Simulation summary

Within r²SCAN, the I2 stacking fault on (0001) in ZnO (zinc oxide) (space group P6₃mc, No. 186) (under 3% tensile strain along the plane's normal, counting the work against that constant stress) is found to have a normal displacement across the fault (positive for expansion) of 0.02 Å and an electron potential-energy step across the fault, towards the cation face of -0.119 eV.
Within r²SCAN, Li_In in bixbyite indium(III) oxide (space group Ia3̄, No. 206) (charge -2, on the In site with 6 O at 2.13 to 2.23 Å) is found to have a mean QTAIM charge q(O) of 2 atoms 2.1 Å from the centre of the defect of -1.29 e, a QTAIM charge of a single O atom 2.3 Å away from the defect centre of -1.29 e, a mean QTAIM charge q(O) of 3 atoms 2.4 Å from the centre of the defect of -1.29 e, a mean QTAIM charge q(In) of 2 atoms 3.3 Å from the centre of the defect of 1.92 e, a mean QTAIM charge q(In) of 4 atoms 3.4 Å from the centre of the defect of 1.92 e and a mean QTAIM charge q(In) of 3 atoms 3.7 Å from the centre of the defect of 1.92 e.
Within HSE06 (partly with r²SCAN force constants) + T-matrix and Boltzmann transport, Al_B in cubic boron arsenide (space group F4̄3m, No. 216) (neutral, 1e20 defects/cm³) (remark: the same calculation in r2SCAN missed its lab check) is found to have a 300 K lattice thermal conductivity with phonon MFPs boundary-limited to 20 nm of 19.4 W/m-K, a 300 K lattice thermal conductivity with phonon MFPs boundary-limited to 100 nm of 54.3 W/m-K and a 300 K lattice thermal conductivity with phonon MFPs boundary-limited to 1000 nm of 118 W/m-K.
one excess Sn atom in hydrogenated a-SiCN at 39 at.% H (charge +1, Fermi level at mid-gap, mean over cells' lowest sites) was studied in r²SCAN+rVV10 on r²SCAN geometries (remark: not checked against measurements; the glass is a bond-switching model), where its solution energy referenced to bulk Sn equals 2.42 eV and its solution energy referenced to the isolated Sn atom equals -0.97 eV.
Within HSE06//r²SCAN+rVV10, HCl-dosed hydroxylated m-HfO₂(001), 7.6 bridging OH/nm² before dosing and 0.9 HCl/nm² adsorbed (1.05 nm² cell) is found to have a surface-modification-induced change in vacuum level relative to the electrostatic potential at the slab center of 0.05 eV.
An N atom (bonded to H and 2 C, and to Ir of the surface) of intact adsorbed pyrrole on Ir(111), with a quarter layer of O in fcc hollows (2×2) (coverage 0.98 per nm²) was studied in r²SCAN+rVV10 (remark: a bond of the surface opens), where its r(N-H) equals 1.02 Å, its minimum N–C bond length equals 1.46 Å, its largest bond length d(N–C) equals 1.56 Å, its d(N–Ir_surf) equals 2.10 Å and its vertical position with respect to the top non-H surface atom prior to adsorption equals 0.8 Å.
Within ωB97M-V//ωB97X-D3(BJ), the gas-phase electron-impact dissociative ionization e + CrOF₃ → CrOF₂⁺ + F + 2e (remark: not checked against measurements; the double hybrid and the other functionals disagree) is found to have a thermodynamic threshold energy at 0 K of 14.76 eV.
a free pair of neutral aluminum and nickel atoms (lowest electronic state found, spin-unrestricted) was studied in scalar-relativistic Hartree-Fock (remark: unlike r2SCAN's), where its net number of unpaired electrons at 0.9 Å equals 3, its net number of unpaired electrons at 1 Å equals 3, its net number of unpaired electrons at 1.3 Å equals 3, its net number of unpaired electrons at 1.4 Å equals 3, its net number of unpaired electrons at 1.5 Å equals 3 and its net number of unpaired electrons at 1.6 Å equals 3.
Within ωB97M-V//PBE0-D3(BJ), the gas-phase reaction SiMe3(NMe2) → SiMe2(NMe2) + Me is found to have a bond strength as the dissociation enthalpy at T = 298 K of 386.5 kJ mol⁻¹, a ΔG_rxn at 298 K and 1 bar of 338 kJ mol⁻¹, a ΔG_rxn at 500 K and 1 bar of 305 kJ mol⁻¹ and a ΔG_rxn at 700 K and 1 bar of 272 kJ mol⁻¹.
CHCHO* → C₂H₂* + O* on Rh(111) was studied in harmonic transition-state theory on RPBE//rev-vdW-DF2, where its base-10 logarithm of the forward reaction rate constant in s⁻¹ at 200 °C equals -1.8, its base-10 logarithm of the forward reaction rate constant in s⁻¹ at 300 °C equals 0.7, its base-10 logarithm of the forward reaction rate constant in s⁻¹ at 400 °C equals 2.5 and its log10(k_rev/s⁻¹) at 300 °C, per site at unit coverages equals -0.6.
Within PBEsol + Kubo-Greenwood, randomly placed Pd atoms on Al sites in Pd2Al3 (space group P-3m1) (6.0 per 100 lattice sites, or 10% of the Al sites, atoms at rest, averaged over directions) (remark: not checked against measurements) is found to have an electrical resistivity in the T → 0 limit of 42.5 uOhm cm and a residual resistivity per unit defect concentration of 7.1 μΩ cm per % of sites.
Within TASK on r²SCAN+rVV10 geometries, a metal-ferroelectric-metal stack of (001)-oriented P4mm PbTiO₃ and Pt(001) electrodes at zero bias (17 cation planes thick, ending in TiO2, at -1% biaxial strain, fcc Pt strained to fit the film, abrupt single-domain model) (remark: not checked against measurements) is found to have a normal component of the electric field within the film (negative if directed against the polarisation) of -0.3 MV/cm.